Simulation summary

compound, symmetry, theory, result
hexagonal CaZnGe, P63/mmc, PBEsol, lattice parameter a 4.247 Å; unit cell dimension c 8.051 Å; mass density 4.702 g/cm³; ⟨dNN⟩ 2.692 Å
tetragonal TiAlC2, P4/mmm, HSE06, electronic density of states near the Fermi level (within about 0.2 eV) 0.447 states/eV per atom; mean Fermi velocity ⟨vF⟩ 4.772 10⁵ m/s